crystal & space group & system & theory & remark & result \\
\hline
a-Al2O3 slab with 7.2 surface OH per nm² & - & reaction O-H* + Ru(tmm)(CO)3 → O-Ru(CO)3(tmm·H)* (Ru(tmm)(CO)3 = tricarbonyl(trimethylenemethane)ruthenium) at a full inhibitor layer of (dimethylamino)trimethylsilane (bound by SiMe3(NMe2) + H* → SiC3H9* + C2H7N; 2.7 per nm²), surface cell area 1.11 nm² & ωB97M-V//r2SCAN+rVV10 & not checked against measurements; one patch of a glass that a learned potential made; the slab has a lower form & transition-state energy (relative to the separated reactants) 1.79 eV; activation barrier (from the adsorbed state) 2.50 eV; shift of the transition-state energy by the inhibitor (inhibited less uninhibited surface, each at its best site) 1.14 eV; reaction energy (from the separated reactants to the adsorbed products) 0.78 eV \\
zinc-blende GaAs & F-43m & vacancy of Ga next to interstitial H, charge -1, spin 1/2, about Cs symmetry, nucleus: As with 4 Ga at 2.45 to 2.49 Å, 4.16 Å from the atom with the most spin, mean of 2 alike & r2SCAN on HSE06 geometries & probably depends on the cell's size; the isotropic part lacks core polarization; in a test radical the isotropic part was over 25% off the all-electron value & isotropic ⁷⁵As hyperfine coupling a 20.6 MHz; axial ⁷⁵As hyperfine coupling b (A∥ = a + 2b) 16.3 MHz \\
In_1 on clean TiN(100) & - & - & transition-state theory on r2SCAN+rVV10 & this method missed its lab check on barriers; the program warned about an electronic state & rate per path of hopping in the easiest direction (25 °C) 5.2e+07 s⁻¹; rate per path of hopping in the easiest direction (100 °C) 3.9e+08 s⁻¹; rate per path of hopping in the easiest direction (250 °C) 3.8e+09 s⁻¹; rate per path of hopping in the easiest direction (400 °C) 1.4e+10 s⁻¹ \\
the gas-phase reaction NH3 + Si(OH)(OSiH3)3 → H2O + Si(NH2)(OSiH3)3 & - & second reactant: a molecular model of a lone silanol; surface modeled: silica & PW6B95-D3(BJ)//ωB97X-D3(BJ) & not checked against measurements & activation enthalpy at 298 K (from separated reactants, singlet path) 121.9 kJ/mol \\